crystal, symmetry, method, computed energy gap [eV]
Sr2CaMg2, P4/mbm, r2SCAN, 0.00